When Al₂GeSiO₇ in Cm is calculated with r2SCAN meta-GGA, the computed bandgap is 4.55 eV. We ran rev-vdW-DF2 on B₂NP in Pmm2 (at p = 0.5 GPa) and found that its unit-cell edge length a is 2.830 Å, its unit-cell parameter b is 6.895 Å, its length of lattice vector c is 5.049 Å, its density is 2.245 g/cm^3, its average nearest-neighbour interatomic distance is 1.563 Å and its d_min(B–first shell) is 1.458 Å. We ran DFT (PBEsol) on BaSrZr₂O₆ in Pmm2 and found that its unit-cell edge length a is 4.152 Å, its unit-cell parameter b is 8.298 Å, its length of lattice vector c is 4.173 Å, its density is 5.814 g/cm^3, its average nearest-neighbour interatomic distance is 2.206 Å and its d_min(O–first shell) is 2.038 Å. When GeSiCSn in P3m1 (at p = 4 GPa) is calculated with DFT (PBEsol), the unit-cell edge length a is 3.621 Å, the length of lattice vector c is 18.51 Å, the density is 5.486 g/cm^3, the average nearest-neighbour interatomic distance is 2.106 Å, the d_min(Si–first shell) is 1.856 Å and the longest center-to-vertex distance in the Si coordination polyhedron is 1.883 Å.